Computed values

Within ωB97M-V/C-PCM//B3LYP-D4, the aqueous cleavage of the Si-C bond of Si(CH2SiH3)F2-CH2SiH3 (a cluster model of SiC or SiCO) by water (3 further explicit waters, in pure water, direct path with no adduct) (remark: this method missed its lab check; the change with temperature is unreliable) is found to have a log10 of the Eyring rate per bond in s⁻¹ (80 °C, in pure water) of -14.6 and a log10 of the Eyring rate per bond in s⁻¹ (160 °C, in pure water) of -11.2. Within PBE0-D3(BJ)/SMD//B3LYP-D4, the aqueous cleavage of the Si-O bond of Si(OH)2F-OSi(OH)3 (a cluster model of SiO2) by HF2⁻ with NH4⁺ (3 further explicit waters, etchant at 1 mol/L, its parts already together, associative path) (remark: this method missed its lab check; the change with temperature is unreliable) is found to have a log10 of the Eyring rate per bond in s⁻¹ (80 °C, 1 mol/L of preassociated etchant) of 4.6.